DFT results

Q: What does r2SCAN+rVV10 give for AgSbSe (space group P21/c)?
A: The density is 6.60 g/cm³, the decomposition energy (negative if stable) is 70 meV atom⁻¹, the atomization energy per atom is 2.98 eV per atom and the D(EF) is 0.00 per eV per atom.